DFT results

MoOCl₂(ad) → MoOCl(ad) + Cl(ad) on β-Mo₂N(001) (Mo/N-terminated) by r2SCAN+rVV10//rev-vdW-DF2 (remark: this method puts whole depositions too far uphill) => reaction energy E_rxn, non-interacting separate adsorbates -0.56 eV
CH₂NH* → CH₂* + NH* on Ru(101̄1) by rev-vdW-DF2 (remark: not checked against measurements) => reaction energy E_rxn, non-interacting separate adsorbates -0.74 eV
hydroxylated bixbyite Y2O3(111), with 3.1 bridging OH per nm², reaction OH* + aniline → NHPh* + H2O (surface group's replacement), 1.94 nm² cell by HSE06-D3(BJ)//r2SCAN+rVV10 (remark: not checked against measurements; the product isn't quite the equation's) => E(separated products) − E(separated reactants) 0.44 eV, energy of reaction from isolated reactants to adsorbed products, before any product desorbs -0.88 eV, product desorption energy 1.32 eV
amorphous SiO₂ after drying, with exposed, strained Si and a free OH coverage of 1.4 per nm², reaction Mo(CO)6 → Mo(CO)5* + CO, surface cell area 1.45 nm² by rev-vdW-DF2//r2SCAN+rVV10 (remark: not checked against measurements; one patch of a glass that a learned potential made; the slab has a lower form) => reaction energy before product desorption, relative to the separated reactants 0.37 eV, E(separated products) − E(separated reactants) 0.67 eV, by-product desorption energy 0.31 eV
a-Si₃N₄ with an areal density of 4.3 per nm² for NH₂ and 4.3 per nm² for NH, reaction N-H* + SiMe2(nOct)(NMe2) → N-SiMe2(nOct)* + HNMe2 (SiMe2(nOct)(NMe2) = (dimethylamino)dimethyl(octyl)silane), surface cell area 2.33 nm² by optB88-vdW//r2SCAN+rVV10 (remark: not checked against measurements; its edge-sharing tetrahedra may be unusually reactive; one patch of a glass that a learned potential made; the slab has a lower form) => reaction energy before product desorption, relative to the separated reactants -1.65 eV, E(separated products) − E(separated reactants) -1.03 eV, by-product desorption energy 0.62 eV
the reaction MoO2I2* + Si(CH3)3* → MoO2I* + SiI(CH3)3* on Mo(110) by optB88-vdW//rev-vdW-DF2 (remark: this method puts whole depositions too far uphill; a bond is so stretched that an adsorbate may be little more than its pieces) => reaction energy E_rxn, non-interacting separate adsorbates 1.30 eV
bare TiN(100), reaction [CH3O]* + Ru(PhEt)(Et-chd) → [CH3O]Ru(PhEt)* + Et-chd (Ru(PhEt)(Et-chd) = (1-ethyl-1,4-cyclohexadiene)(ethylbenzene)ruthenium) at a full inhibitor layer of trimethoxy(propyl)silane (bound by Si(nPr)(OMe)3 → SiC5H13O2* + CH3O*; 1.7 per nm²), less one molecule per cell,, 1.78 nm² cell by rev-vdW-DF2//r2SCAN+rVV10 (remark: not checked against measurements; the separated products may be too high) => E(separated products) − E(separated reactants) 2.30 eV
elementary step CH₃CH₂CH₂* + * → CH₃CHCH₂* + H* on Rh(211) by rev-vdW-DF2 (remark: not checked against measurements) => reaction energy E_rxn, non-interacting separate adsorbates -0.52 eV
the reaction W((CH3)3CN)(N(CH3)2)* → W((CH3)3CN)* + N(CH3)2* on W(110) by rev-vdW-DF2 (remark: this method puts whole depositions too far uphill; a bond is so stretched that an adsorbate may be little more than its pieces; a ligand is bound by another atom than usual) => reaction energy E_rxn, non-interacting separate adsorbates 0.18 eV
formation of HiPr-amd* and NH₂NH* from iPr-amd* and N₂H₄* on the Cu(111) facet, HiPr-amd: N,N'-diisopropylacetamidine, iPr-amd: N,N'-diisopropylacetamidinate by optB88-vdW//rev-vdW-DF2 (remark: not checked against measurements) => reaction energy E_rxn, non-interacting separate adsorbates -0.11 eV
*CH₃ → *CH₂ + *H on Al₃Ta(110) (Al-terminated) by optB88-vdW//rev-vdW-DF2 (remark: not checked against measurements) => reaction energy E_rxn, non-interacting separate adsorbates 0.56 eV
elementary step AlHF* + * → AlH* + F* on Ir(111) by rev-vdW-DF2 (remark: this method puts whole depositions too far uphill; a bond is so stretched that an adsorbate may be little more than its pieces) => reaction energy E_rxn, non-interacting separate adsorbates 2.45 eV
reaction Ta(N(CH3)2)3(NH2)* + H* → Ta(N(CH3)2)2(NH2)* + HN(CH3)2* on N-terminated ε-TaN(10-11) by optB88-vdW//rev-vdW-DF2 (remark: this method puts whole depositions too far uphill) => reaction energy E_rxn, non-interacting separate adsorbates 0.38 eV
amorphous HfO₂ with 6.7×10¹⁴ OH/cm², reaction [C2H5S]* + HfCp(NMe2)3 → NMe2* + [C2H5S]Hf(C5H5)(NMe2)2 (HfCp(NMe2)3 = (cyclopentadienyl)tris(dimethylamido)hafnium) at a full inhibitor layer of ethanethiol (bound by EtSH + OH* → C2H5S* + H2O; 3.3 per nm²), less one molecule per cell,, surface cell area 1.19 nm² by HSE06-D3(BJ)//r2SCAN+rVV10 (remark: not checked against measurements; one patch of a glass that a learned potential made; the separated products may be too high) => E(separated products) − E(separated reactants) 0.27 eV
the reaction CH3Br* → CH3* + Br* on Si-terminated hexagonal MoSi2(10-11) by optB88-vdW//rev-vdW-DF2 (remark: not checked against measurements; the surface itself rearranges) => reaction energy E_rxn, non-interacting separate adsorbates -1.78 eV
AlClF₂* → AlF₂* + Cl* on Al/Ni-terminated NiAl(110) by optB88-vdW//rev-vdW-DF2 (remark: this method puts whole depositions too far uphill) => reaction energy E_rxn, non-interacting separate adsorbates 0.52 eV